First-principles data

formula; case; method; remark; result
elementary step C2H2* → 2CH* on the Ir(111) surface; -; r2SCAN+rVV10//rev-vdW-DF2; not checked against measurements; reaction energy (each species adsorbed separately) -0.71 eV
the reaction AlFI2* → AlFI* + I* on Al-terminated Al3Ti(110); -; optB88-vdW//rev-vdW-DF2; this method puts whole depositions too far uphill; reaction energy (each species adsorbed separately) 0.17 eV
elementary step RhF5* → RhF4* + F* at the Al/Rh-terminated (110) surface of RhAl; -; RPBE//rev-vdW-DF2; this method puts whole depositions too far uphill; reaction energy (each species adsorbed separately) -1.50 eV
amorphous SiO2 with 4.1 OH per 100 Å² of surface; reaction O-H* + Si3H8 → O-SiH(SiH3)2* + H2, 1.45 nm² cell; optB88-vdW//r2SCAN+rVV10; "not checked against measurements; one patch of a glass that a learned potential made; the slab has a lower form"; "reaction energy (from the separated reactants to the adsorbed products) -1.30 eV; reaction energy (from the separated reactants to the separated products) -1.23 eV; desorption energy of the gaseous product 0.07 eV"
the reaction AlH2(CH3O)* → AlH(CH3O)* + H* on Al-terminated Al3Ta(110); -; RPBE//rev-vdW-DF2; this method puts whole depositions too far uphill; reaction energy (each species adsorbed separately) 0.65 eV
(2×1)-reconstructed Si(100) surface with each dimer atom capped by a single H; "etch step F2(g) → F (on a further Si and a further Si) + F (on a further Si), with the surface's Si-Si and Si-Si parted (the first reaction of F2 near the Si-O back bond of (*O)(*Si)(*SiH)SiH; O inserted in one of its back bonds), 1.18 nm² cell"; HSE06-D3(BJ)//r2SCAN+rVV10; not checked against measurements; reaction energy (from the separated reactants to the product) -5.23 eV
splitting of surface-bound SiClN(C(CH3)(NCH(CH3)2))(CH(CH3)2) into surface-bound SiCl and N,N'-diisopropylacetamidinate fragments on the Si-terminated (111) face of CoSi2; iPr-amd: N,N'-diisopropylacetamidinate; RPBE//rev-vdW-DF2; not checked against measurements; reaction energy (each species adsorbed separately) 0.16 eV
the reaction MoHO2Cl* → MoO2Cl* + H* on Mo(110); -; rev-vdW-DF2; this method puts whole depositions too far uphill; reaction energy (each species adsorbed separately) -0.22 eV
bare W(110); "reaction HfCp(NMe2)3 → C11H22HfN3* + H* (by C-H scission; HfCp(NMe2)3 = (cyclopentadienyl)tris(dimethylamido)hafnium) at a full inhibitor layer of ethanol (bound by EtOH → C2H5O* + ½ H2; 6.7 per nm²), 1.48 nm² cell"; r2SCAN+rVV10; "not checked against measurements; a product has no bond to the surface, and might desorb"; reaction energy (from the separated reactants to the adsorbed products) 0.27 eV
bare Ru(0001) surface; "reaction [C2H5S]* + Hf(NMe2)4 → NMe2* + [C2H5S]Hf(NMe2)3 (Hf(NMe2)4 = tetrakis(dimethylamido)hafnium) at a full inhibitor layer of diethyl sulfide (bound by Et2S → C2H5S* + C2H5*; 2.5 per nm²), less one molecule per cell,, 1.57 nm² cell"; r2SCAN+rVV10; not checked against measurements; reaction energy (from the separated reactants to the separated products) 1.32 eV
BH3* → BH2* + H* on Rh(111); -; rev-vdW-DF2; not checked against measurements; reaction energy (each species adsorbed separately) -0.12 eV
the reaction SiHF* → SiH* + F* on Co/Si-terminated CoSi(100); -; r2SCAN+rVV10//rev-vdW-DF2; "not checked against measurements; the slab's lower magnetic state isn't used"; reaction energy (each species adsorbed separately) 0.49 eV